Simulation summary

Fr2NbBr6 (110) surface [Fm-3m], t_film = 7.6 Å
functional: HSE06
work function Φ: 4.38 eV

KYSiSe2S2 [P21]
functional: PBEsol
mixing energy relative to KYSiS4 and KYSiSe4 in the P21 structure: 4.328 meV per atom

A15 Nb3Ge [Pm-3n], V substituting for Ge, 1 in 8
functional: MS-PBEl
mean density of states in a window of roughly ±0.4 eV centred on EF: 0.974 states/eV per atom

Ti2TaSb (110) surface [P4/mmm], t_film = 4.9 Å
functional: SevenNet-0 (machine-learned potential)
γ_surf: 1.07 J/m²

Ti2S3 [P-31c], neutral Ti vacancy (site 2 of 3), 40-atom cell
functional: PBEsol
mean density of states in a window of roughly ±0.4 eV centred on EF: 0.572 states/eV per atom

Y5HfN6 [C2/m], V_Y⁰ (site 2 of 3), periodic cell with 36 atoms
functional: r2SCAN
mean outward relaxation of the nearest neighbours around the defect: 0.158 Å
maximum host-atom displacement Δr_max: 0.184 Å

Ti3Ta [Imm2]
functional: PET-OMAD-S (machine-learned potential)
remark: doubtful: it relaxed to a cell whose proportions differ from the given one's by over 8%
heat of formation: 0.05 eV atom⁻¹

SrNi2Ga2 [Fddd]
functional: optPBE-vdW
remark: doubtful: it includes the strain energy of another functional's geometry
heat of formation: -0.43 eV atom⁻¹